Relaxed structures from a DFT study of In on Hf's site near the interface of amorphous HfO2 on amorphous InGa3Zn2O8

They can include metastable forms and reference structures, such as a clean host or a free molecule. Learned potentials proposed many of the starting structures, and made any amorphous part.

A periodic cell (Ga60Hf79In21O320Zn40, charge +1), relaxed in HSE06:
520
Lattice="11 11 0 -11 11 0 0 0 25.96" pbc="T T T"
O -4.742 8.419 0.015
O 6.31 8.369 0.026
Ga 0.864 4.858 0.152
Ga 0.86 15.848 0.225
O 0.631 1.331 0.381
O 0.627 12.333 0.397
Ga -9.199 9.337 0.565
Ga 1.808 9.359 0.563
O 4.522 5.739 0.717
O -6.73 10.99 0.666
O 4.301 10.985 0.666
O 4.488 16.755 0.746
O 0.474 8.108 0.841
O 0.605 18.966 0.788
O -0.714 5.852 0.91
O -7.553 8.464 0.929
O 3.445 8.454 0.894
Zn -6.242 12.889 0.987
Zn 4.751 12.892 1.001
O -0.748 16.826 0.989
In -1.258 2.447 1.099
In -1.27 13.417 1.104
O -3.269 9.931 1.315
O 7.683 9.985 1.328
O 1.827 5.512 1.64
O -3.824 5.862 1.702
Zn -3.71 11.82 1.707
Zn 7.271 11.874 1.718
O 1.819 16.49 1.718
O -3.814 16.848 1.725
Zn -3.926 7.968 1.777
Zn 7.082 7.954 1.805
In -1.199 9.786 1.828
In 9.753 9.844 1.861
O -10.003 10.342 1.938
O 1.052 10.371 1.954
Ga -6.51 9.768 2.092
Ga 4.503 9.776 2.096
Ga -9.61 12.282 2.13
Ga 1.399 12.29 2.145
O -4.788 13.602 2.145
O 6.21 13.631 2.147
Zn -5.289 15.563 2.105
Zn 5.693 15.592 2.075
Ga 0.507 6.771 2.246
O -7.862 13.025 2.175
O 3.149 13.02 2.196
Ga 0.5 17.763 2.292
O -1.955 18.811 2.335
O 0.578 3.018 2.39
In 3.466 6.762 2.429
O -1.979 7.759 2.359
O 0.583 14.017 2.406
O -2.098 3.746 2.539
Ga -2.111 5.634 2.536
O -1.655 11.838 2.472
O 9.331 11.884 2.487
Ga -2.1 16.575 2.541
In 3.449 17.767 2.468
O -2.11 14.696 2.559
Zn 2.603 3.843 2.682
Zn 2.626 14.833 2.719
O -5.79 8.075 2.869
O 5.213 8.075 2.852
O -5.228 11.037 2.977
O 5.764 11.061 3.001
O 1.724 7.844 3.123
O 1.696 18.855 3.166
O 4.213 4.912 3.357
O 4.227 15.911 3.381
O -0.405 5.791 3.529
O -7.678 10.176 3.458
O 3.347 10.155 3.481
Zn -3.454 13.84 3.63
Zn 7.547 13.906 3.609
O -0.413 16.777 3.575
Ga 1.518 9.646 3.727
Ga -9.506 9.663 3.73
Zn -6.96 12.012 3.689
Zn 4.043 12.002 3.715
Ga 0.147 4.066 3.877
Ga 0.17 15.057 3.901
O -0.705 9.632 3.976
O -0.729 20.656 4.005
O -9.841 11.75 4.067
O 1.174 11.751 4.085
O -2.809 6.045 4.31
O -2.822 17.059 4.284
In -1.958 7.957 4.496
Ga -4.259 10.646 4.466
Ga 6.737 10.652 4.482
In -0.911 11.783 4.497
In 10.075 11.805 4.513
In -1.968 18.962 4.487
O 1.883 4.269 4.55
O 1.899 15.252 4.591
Ga -5.558 7.877 4.71
Ga 5.422 7.878 4.703
O -3.909 8.884 4.687
O 7.078 8.883 4.673
O 3.469 6.898 4.878
O -2.979 11.965 4.931
O 3.459 17.895 4.88
O -0.768 2.968 5.033
O 8.021 11.95 4.963
O -0.753 13.952 5.043
Ga 3.444 5.053 5.143
O -4.405 14.578 5.083
O 6.613 14.567 5.102
Ga 3.459 16.054 5.165
O -7.313 12.953 5.27
O 3.692 12.957 5.287
Ga -3.787 16.201 5.543
Ga -3.787 5.196 5.562
O 1.605 9.291 5.578
O 1.605 20.316 5.586
O -5.109 6.44 5.718
O 5.899 6.448 5.712
O -5.126 11.238 5.973
O 5.872 11.227 5.999
In -9.099 12.257 6.006
In 1.9 12.27 6.015
Ga 2.749 8.016 6.123
Ga 2.747 19.03 6.11
Zn -5.934 13.905 6.159
Zn 5.074 13.905 6.169
O -6.439 8.697 6.323
O 4.556 8.697 6.331
O -1.287 18.904 6.447
O -1.277 7.903 6.45
O -0.202 11.328 6.549
O -0.2 0.336 6.556
Zn 0.006 9.324 6.668
Zn -0.007 20.33 6.662
Ga -0.564 3.397 6.801
O 4.065 4.528 6.812
Ga -3.542 12.106 6.756
Ga 7.452 12.097 6.776
Ga -0.561 14.395 6.807
O 4.08 15.534 6.836
Ga -6.271 10.383 7.093
Ga 4.721 10.377 7.114
O 1.047 2.646 7.304
O -0.474 5.141 7.292
O -3.064 5.19 7.283
O 1.038 13.634 7.331
O -0.465 16.141 7.299
O -3.053 16.191 7.26
Zn -5.352 7.245 7.409
Zn 5.643 7.253 7.399
O -7.979 11.019 7.376
O 3.015 11.024 7.384
O -1.909 2.322 7.588
Ga -1.881 6.612 7.61
O -4.673 13.324 7.563
O -1.914 13.321 7.578
O 6.325 13.323 7.577
Ga -1.868 17.603 7.605
O 2.024 7.426 7.7
O 2.035 18.432 7.692
O -2.693 10.769 7.789
O 8.304 10.764 7.818
O -3.601 7.65 8.22
O 7.388 7.642 8.245
Ga -1.074 11.635 8.201
Ga 9.926 11.639 8.207
Zn 0.911 5.897 8.272
Zn 0.923 16.901 8.27
O -5.229 10.385 8.591
O 5.763 10.372 8.616
In -3.312 3.612 8.686
Ga 4.213 4.683 8.736
O 0.386 9.837 8.653
In -3.306 14.615 8.671
O 0.386 20.837 8.653
Ga -3.55 9.416 8.835
Ga 4.212 15.683 8.762
O -6.457 6.673 8.889
O 4.527 6.657 8.859
Ga 7.442 9.411 8.864
Ga -8.815 10.359 8.883
Ga 2.179 10.363 8.891
Zn 1.763 2.683 9.013
Zn 1.764 13.672 9.034
O -7.237 13.897 9.132
O 3.762 13.893 9.148
O -0.812 6.907 9.203
Zn -5.49 12.53 9.161
Zn 5.482 12.554 9.174
O -0.819 17.916 9.207
Ga 2.837 7.395 9.432
Ga 2.843 18.407 9.421
O 3.437 9.184 9.529
O -4.989 15.643 9.523
O 2.348 5.478 9.599
O -7.557 9.193 9.552
O 6.005 15.645 9.559
O 2.367 16.482 9.588
Ga -0.283 8.705 9.998
O -9.039 11.799 9.961
O 1.954 11.793 9.985
O -1.072 12.008 10.034
O 9.922 11.995 10.045
Ga -0.287 19.715 10.005
In 6.347 6.638 10.132
O -2.052 9.341 10.114
O -3.811 13.082 10.102
O 7.184 13.063 10.102
In -4.667 6.65 10.174
O 8.933 9.331 10.151
O -2.143 15.194 10.435
O -2.155 4.171 10.455
O -4.565 8.84 10.463
O 6.404 8.822 10.492
O 1.327 7.861 10.593
Ga -6.127 9.887 10.62
Ga 4.846 9.9 10.61
O 1.331 18.853 10.572
O 1.08 3.165 10.746
Ga -1.46 5.878 10.666
O -6.145 11.704 10.743
O 4.837 11.716 10.749
Ga -1.454 16.895 10.678
O 1.116 14.181 10.771
Ga 8.312 11.918 10.985
Ga -2.67 11.961 10.998
In -7.642 13.011 11.14
O -2.855 6.879 11.169
Zn -10.487 11.494 11.158
Zn 0.495 11.479 11.168
In 3.343 13.023 11.175
O -2.865 17.876 11.203
Ga 1.817 4.822 11.394
Ga 1.848 15.85 11.394
Zn -3.705 14.505 11.585
Zn 7.274 14.47 11.595
O 3.501 4.013 11.691
O -0.047 5.352 11.683
Ga -3.044 8.838 11.661
Ga 7.916 8.815 11.698
O 3.528 15.041 11.688
O -0.027 16.369 11.688
O 5.058 6.626 11.766
O 0.127 20.639 11.833
O -5.858 6.648 11.88
O 0.084 9.633 11.851
In -0.696 3.129 12.04
In -0.669 14.158 12.061
O -3.301 10.726 12.195
O 7.645 10.693 12.179
O -6.48 9.362 12.331
O 4.418 9.374 12.307
Ga 4.735 5.031 12.485
Ga 1.122 8.074 12.482
O -2.56 13.122 12.49
O 8.427 13.071 12.485
Ga 4.778 16.025 12.509
Ga 1.169 19.082 12.46
O 2.07 6.351 12.807
O 2.102 17.367 12.784
O 0.104 1.298 12.898
O -8.101 12.029 12.902
O 2.906 12.031 12.936
O 0.095 12.318 12.893
Zn 5.601 8.035 13.006
O 6.189 14.992 13.014
O -4.784 15.095 12.98
Zn -5.293 8.073 13.163
O 1.274 3.805 13.306
O -3.4 8.296 13.349
O 1.289 14.802 13.344
O -0.428 7.45 13.408
O 7.498 8.257 13.399
O -0.4 18.491 13.402
Zn -0.582 10.436 13.487
Zn -0.548 21.421 13.473
Zn 3.431 10.245 13.606
Zn -7.486 10.284 13.559
O -1.317 4.195 13.79
Hf 0.181 5.554 13.845
O -1.29 15.264 13.79
Hf 0.238 16.595 13.848
Hf 7.449 11.82 14.046
O 2.179 19.645 14.01
Hf 1.716 2.085 14.075
O 2.097 8.623 14.053
Hf -3.535 11.831 14.076
Hf 1.709 13.066 14.105
O 4.256 5.239 14.315
O 4.288 16.244 14.333
Zn -2.075 7.559 14.521
Zn -2.054 18.596 14.495
O 8.914 10.679 14.65
Hf 3.091 6.876 14.662
O -2.081 10.694 14.739
O -5.183 13.048 14.734
Hf 3.218 17.931 14.653
O 4.869 7.872 14.803
O 5.799 12.977 14.806
O -6.058 7.956 14.946
O 0.428 10.614 15.142
Hf -5.333 15.029 15.059
Hf 5.606 14.95 15.107
O 6.159 10.568 15.229
O 0.366 21.504 15.204
O 1.599 5.649 15.333
O -4.858 10.63 15.266
O 8.571 13.105 15.32
O -2.421 13.163 15.313
O 1.68 16.704 15.301
O -7.707 10.695 15.447
O 3.253 10.624 15.498
O -7.814 13.586 15.463
O 3.177 13.564 15.518
O -3.773 4.989 15.61
O -0.976 5.94 15.608
O -3.733 16.1 15.575
O -0.929 17.011 15.63
O 0.612 1.964 15.762
Hf -1.941 4.096 15.784
O 0.6 13.025 15.797
Hf -1.914 15.157 15.762
Hf 6.139 8.698 16.105
Hf -9.251 9.446 16.093
Hf -1.017 11.825 16.115
Hf 9.951 11.774 16.091
Hf -6.315 12.005 16.114
O -3.03 7.907 16.151
O 8.052 8.125 16.176
Hf 1.606 9.419 16.181
Hf 4.692 11.886 16.184
Hf -4.83 8.858 16.425
O 2.697 7.627 16.581
O 2.791 18.634 16.583
O -0.008 8.071 16.777
O 0.158 19.066 16.755
O -0.068 4.017 16.975
O -0.027 15.07 16.978
Hf 1.878 2.966 17.136
Hf 0.618 6.137 17.055
O -5.567 14.926 17.054
O 5.351 14.973 17.103
Hf 0.783 17.115 17.056
Hf 1.876 13.928 17.179
O 5.463 7.114 17.407
O 4.85 9.714 17.481
O 9.618 10.277 17.507
O -5.495 7.177 17.561
O -0.951 10.378 17.557
O -4.993 12.195 17.624
O -2.565 4.215 17.716
O 5.929 12.216 17.707
O -2.564 15.282 17.677
Hf -1.571 19.278 17.7
Hf -4.177 5.579 17.827
Hf -1.88 8.471 17.764
O -7.45 12.845 17.843
Hf -4.185 16.598 17.832
O -1.375 1.741 17.878
O -3.545 9.645 17.935
O -6.091 9.708 17.871
O -8.856 10.116 17.863
O 2.228 10.061 17.918
O -1.443 12.841 17.883
O 3.472 12.809 17.915
O 2.134 4.82 17.984
O 2.18 15.799 18.009
O 6.157 9.522 18.108
Hf 3.665 7.984 18.448
Hf -7.286 8.051 18.443
O 1.145 1.826 18.587
O 1.039 12.748 18.612
O -2.777 17.863 18.649
O -2.769 6.794 18.68
Hf -5.699 13.81 18.825
O -0.279 16.802 18.829
Hf -0.922 3.564 18.877
O -0.248 5.704 18.893
Hf 5.238 13.861 18.856
Hf -0.955 14.66 18.854
O 1.695 18.499 18.995
O 1.685 7.511 19.055
Hf -4.564 10.929 19.231
Hf 10.027 11.299 19.267
Hf -8.309 11.503 19.293
Hf -0.895 11.455 19.268
Hf 2.649 11.494 19.366
O -4.925 15.74 19.443
O 6.071 15.776 19.473
O 3.845 6.351 19.614
O -0.913 8.344 19.576
In 6.377 11.124 19.555
O -0.82 19.452 19.56
O 3.841 17.431 19.678
O -4.063 13.076 19.82
Hf 1.764 5.58 19.919
O 6.904 13.227 19.873
Hf 1.79 16.633 19.936
O 3.602 9.385 19.988
O -6.352 11.92 19.971
O -7.739 9.397 20.096
O 0.799 10.695 20.146
O 8.374 10.659 20.111
O -10.207 10.758 20.118
O -2.608 10.793 20.116
O 4.538 12.048 20.107
O -2.167 15.529 20.212
O 0.722 3.863 20.332
O -2.11 4.451 20.262
O 0.676 14.946 20.297
O -1.092 1.974 20.425
Hf -1.574 6.431 20.443
O -6.813 14.413 20.434
O 4.102 14.499 20.445
Hf -1.534 17.476 20.448
O -1.166 13.112 20.479
Hf 1.018 19.77 20.542
Hf 0.842 8.708 20.552
O -4.85 9.739 20.926
O -8.61 12.553 21.136
Hf 4.747 5.294 21.187
O 2.271 12.641 21.173
Hf 4.708 16.337 21.215
O 0.368 6.72 21.294
O 6.221 9.835 21.265
Hf -3.346 14.237 21.302
O 0.415 17.782 21.251
O -2.921 18.662 21.32
O -2.924 7.667 21.35
Hf 7.567 14.346 21.351
Hf 0.578 2.224 21.506
Hf 0.505 13.388 21.583
O 2.668 5.593 21.73
Hf -2.901 9.62 21.808
O 2.635 16.607 21.759
Hf -6.628 9.051 21.881
Hf 4.43 9.057 21.871
O -0.731 9.46 21.941
Hf 8.172 9.587 21.89
O -4.417 4.949 22.028
O -5.725 7.202 22.03
O 5.322 7.16 21.994
Hf -6.774 12.995 22.008
Hf 4.14 13.037 22.033
O -4.353 15.868 21.984
O -0.649 20.496 21.953
O 2.286 8.426 22.052
O 2.283 19.428 22.178
O -1.848 16.67 22.428
O -1.936 5.65 22.491
O -6.744 10.962 22.538
O 4.109 10.976 22.532
O -4.754 13.132 22.507
O 6.164 13.189 22.545
O -2.322 2.763 22.94
O -6.755 14.96 22.896
O 4.194 14.999 22.928
Hf -3.737 17.631 22.936
Hf -3.785 6.704 22.978
O -2.291 13.836 22.98
O 0.464 3.421 23.109
Hf 1.659 6.775 23.061
Hf 1.609 17.75 23.107
O 0.466 0.911 23.232
O 0.474 14.539 23.176
O 0.392 11.975 23.258
O -3.85 8.743 23.47
O -2.328 10.752 23.478
O 7.345 8.615 23.579
O 8.73 10.723 23.555
Hf -0.331 10.166 23.748
Hf -1.322 4.314 23.837
Hf -0.281 21.138 23.788
O 0.372 8.219 23.959
O -6.747 8.924 24.027
O 4.308 8.925 24.019
O -7.832 12.7 24.024
Hf -1.383 15.426 23.951
O 0.288 19.17 23.976
O 3.154 12.732 24.07
O 3.121 6.366 24.393
Hf -3.899 13.184 24.418
Hf 7.073 13.212 24.421
O 3.092 17.366 24.417
O 0.307 5.785 24.465
O -5.218 5.977 24.495
O 5.811 5.958 24.46
Hf -7.073 10.855 24.571
Hf 3.913 10.862 24.559
O 0.312 16.791 24.564
Hf 1.274 2.174 24.663
O -2.557 6.706 24.746
O -4.932 11.304 24.707
O 6.087 11.295 24.676
Hf 1.255 13.2 24.694
O -2.452 17.4 24.708
Hf 4.146 4.483 24.78
Hf 4.124 15.494 24.813
O -2.97 3.961 25.015
O -9.1 10.271 24.962
O 1.925 10.292 24.965
Hf -3.494 9.951 25.146
O -2.988 14.876 25.127
Hf 7.514 9.954 25.178
O 2.326 3.831 25.444
Hf -0.792 7.359 25.364
Hf -6.38 7.464 25.374
Hf 4.655 7.457 25.356
O -5.594 13.997 25.399
O 5.41 14.017 25.425
Hf -0.822 18.352 25.441
O -0.323 3.492 25.525
O -1.383 9.424 25.479
O 2.321 14.831 25.512
O -0.338 14.498 25.563
O -1.37 20.396 25.58
Zn -3.757 5.511 25.798
Zn -3.815 16.456 25.827
O -2.792 12.248 25.889
O 8.2 12.323 25.908
